Calculated properties

| crystal | functional | result |
|---|---|---|
| InCl insertion into H$_{3}$Si-SiH$_{3}$ | CCSD(T) at the basis limit | barrier to insertion 206.97 kJ mol⁻¹; product energy relative to separated reactants 19.43 kJ mol⁻¹; S–T splitting of the inserting fragment 333.24 kJ mol⁻¹ |
| the insertion of SiCl2 into H3Ge-Br | CCSD(T) at the basis limit | barrier to insertion 39.82 kJ mol⁻¹; product energy relative to separated reactants -175.09 kJ mol⁻¹ |
| Si(OH)$_{2}$ insertion into H$_{3}$Si-SiH$_{3}$ | ωB97M-V (Psi4) | barrier to insertion 124.06 kJ mol⁻¹; product energy relative to separated reactants -90.96 kJ mol⁻¹; S–T splitting of the inserting fragment 302.85 kJ mol⁻¹ |
| AlH insertion into H$_{3}$CH$_{2}$Si-OH | CCSD(T) at the basis limit | barrier to insertion 17.74 kJ mol⁻¹; product energy relative to separated reactants -153.85 kJ mol⁻¹ |